B for Si in plane 3 (site 1, with 4 Si as neighbours) at a contact of amorphous Ti0.50Si0.50 on Si, sample 21
functional: HSE06+SOC
E_seg (bulk → site): -0.759 eV
change in electron Schottky barrier height: 0.646 eV

Si0.5Ge0.5/amorphous Ti0.62(Si,Ge)0.38 interface (sample 3) with C in place of Si at site 1 of layer 4 (neighboring atoms: 2 Ge and 2 Si)
functional: r2SCAN (VASP, relaxed, cutoff ev: 400)
E_seg (bulk → site): 0.129 eV
change in electron Schottky barrier height: -0.0764 eV
ΔV on dopant incorporation: -14.2 Å³

amorphous Ti0.50(Si,Ge)0.50 contact to Si0.5Ge0.5 (sample 6) with one Ge atom in the film (site 8, coordinated to 6 Ti and 1 Ge) replaced by P
functional: r2SCAN (VASP, relaxed)
E_seg (bulk → site): -2.03 eV
change in electron Schottky barrier height: -0.0182 eV
ΔV on dopant incorporation: -4.58 Å³

substitutional S on Si site 4 (3 Ti, 1 Ge and 2 Si neighbors) in plane 1 of the amorphous Ti0.50(Si,Ge)0.50/Si0.5Ge0.5 interface (sample 21)
functional: r2SCAN (VASP, relaxed)
E_seg (bulk → site): -2.08 eV
change in electron Schottky barrier height: -0.0217 eV
ΔV on dopant incorporation: -1.93 Å³

B substituting for Ge in plane 3 (site 3, 2 Ge and 2 Si neighbors) at the a-Ti0.50(Si,Ge)0.50/Si0.5Ge0.5 interface, sample 3
functional: r2SCAN (VASP, relaxed)
E_seg (bulk → site): -0.104 eV
change in electron Schottky barrier height: 0.426 eV
ΔV on dopant incorporation: -16.3 Å³

Sb for Si in plane 2 (site 1, with 4 Si as neighbours) at a contact of amorphous Ti0.50Si0.50 on Si, sample 14
functional: r2SCAN (VASP, relaxed)
E_seg (bulk → site): -0.552 eV
change in electron Schottky barrier height: -0.0209 eV
ΔV on dopant incorporation: 6.23 Å³

Sn_Si on the film side of the a-Ti0.62Si0.38/Si contact (sample 1, site 14, coordinated by 6 Ti)
functional: PET-MAD (a learned potential, unrelaxed)
E_seg (bulk → site): -0.528 eV

phosphorus dopant replacing silicon at site 8 of atomic plane 5 (coordinated by 4 Si) at the interface between silicon and amorphous Ti0.50Si0.50, wide sample 1
functional: PET-MAD (a learned potential, unrelaxed)
E_seg (bulk → site): 0.0645 eV

substitutional Ga on Si site 7 (7 Ti and 1 Si neighbors) in the film of the amorphous Ti0.50Si0.50/Si contact (sample 15)
functional: r2SCAN (our DFT code, on VASP's structure)
E_seg (bulk → site): -0.704 eV
change in electron Schottky barrier height: 0.00183 eV

As-doped a-Ti0.50(Si,Ge)0.50 contact on Si0.5Ge0.5 (sample 15, dopant on Si site 1 in the film, next to 3 Ge + 2 Si)
functional: PET-MAD (a learned potential, unrelaxed)
E_seg (bulk → site): -0.25 eV

substitutional Ga on the Si site (site 8, 7 Ti and 3 Ge neighbors) in the amorphous Ti0.62(Si,Ge)0.38 contact film on Si0.5Ge0.5 (sample 1)
functional: PET-MAD (a learned potential, unrelaxed)
E_seg (bulk → site): 0.392 eV

substitutional Se on Si site 4, coordinated by 4 Ti, 1 Ge and 1 Si, in the amorphous layer at the Ti0.50(Si,Ge)0.50/Si0.5Ge0.5 interface (wide sample 1)
functional: r2SCAN (VASP, relaxed)
E_seg (bulk → site): -2.72 eV
change in electron Schottky barrier height: -0.0279 eV
ΔV on dopant incorporation: 7.31 Å³

Sn substituting for Si in atomic layer 2 of the interface between amorphous Zr0.50Si0.50 and Si (site 3, coordinated by 2 Zr and 4 Si, sample 2)
functional: r2SCAN (VASP, relaxed, spin orbit: False)
E_seg (bulk → site): 0.00462 eV
change in electron Schottky barrier height: -0.0948 eV
ΔV on dopant incorporation: 6.85 Å³

C dopant occupying void site 3, surrounded by 1 Ti and 4 Si atoms, in the film of amorphous-Ti0.50Si0.50-on-Si contact sample 2
functional: HSE06+SOC
E_seg (bulk → site): -0.395 eV
change in electron Schottky barrier height: 0.0696 eV

Al substituting for Si in atomic layer 2 of the interface between amorphous Ti0.62Si0.38 and Si (site 3, coordinated by 1 Ti and 4 Si, sample 1)
functional: r2SCAN (VASP, relaxed, force limit: 0.01)
E_seg (bulk → site): -1.07 eV
change in electron Schottky barrier height: 0.240 eV
ΔV on dopant incorporation: 3.50 Å³

Se for Si in plane 1 (site 1, with 4 Si as neighbours) at a contact of amorphous Ti0.33Si0.67 on Si, sample 4
functional: r2SCAN (VASP, relaxed)
E_seg (bulk → site): -1.90 eV
change in electron Schottky barrier height: -0.402 eV
ΔV on dopant incorporation: -3.06 Å³

In for Si in plane 3 (site 4, with 1 Ti and 4 Si as neighbours) at a contact of amorphous Ti0.50Si0.50 on Si, sample 1
functional: PET-MAD (a learned potential, unrelaxed)
E_seg (bulk → site): -0.782 eV

In substituting for Si in atomic layer 2 of the interface between amorphous Hf0.50Si0.50 and Si (site 4, coordinated by 2 Hf and 4 Si, sample 3)
functional: r2SCAN (VASP, relaxed)
E_seg (bulk → site): -1.64 eV
change in electron Schottky barrier height: 0.0921 eV
ΔV on dopant incorporation: 4.79 Å³

In_Si in layer 1 of the a-Ti0.50(Si,Ge)0.50/Si0.5Ge0.5 contact (wide sample 9, site 2, coordination: 1 Ti, 1 Ge, 3 Si)
functional: HSE06+SOC
E_seg (bulk → site): -1.20 eV
change in electron Schottky barrier height: 0.0112 eV

Al-for-Ge substitution at site 4 in plane 1 of the a-Ti0.50(Si,Ge)0.50-on-Si0.5Ge0.5 contact (coordination 3 Ti + 2 Ge + 1 Si, sample 9)
functional: r2SCAN (VASP, relaxed)
E_seg (bulk → site): -0.451 eV
change in electron Schottky barrier height: 0.171 eV
ΔV on dopant incorporation: -1.19 Å³

P substituting for Si in atomic layer 1 of the interface between amorphous Pt0.50Si0.50 and Si (site 1, coordinated by 2 Pt and 2 Si, sample 2)
functional: r2SCAN (our DFT code, on VASP's structure)
E_seg (bulk → site): -0.827 eV
change in electron Schottky barrier height: -0.137 eV

substitutional In on Si site 4 of plane 2, with 4 Si nearest neighbors, in sample 2 of an amorphous Mo0.33Si0.67 contact to Si
functional: PET-MAD (a learned potential, unrelaxed)
E_seg (bulk → site): -0.427 eV

substitutional Sb at Ge site 4, coordinated by 1 Ti, 3 Ge and 1 Si, on the film side of the a-Ti0.50(Si,Ge)0.50/Si0.5Ge0.5 interface (wide sample 8)
functional: r2SCAN (VASP, relaxed, force limit: 0.01, spin orbit: False)
E_seg (bulk → site): -1.43 eV
change in electron Schottky barrier height: -0.0443 eV
ΔV on dopant incorporation: 8.75 Å³

S substituting for Si in the film (site 1, 2 Ti and 4 Si neighbors) of the amorphous Ti0.50Si0.50/Si contact (wide sample 2)
functional: PET-MAD (a learned potential, unrelaxed)
E_seg (bulk → site): -1.00 eV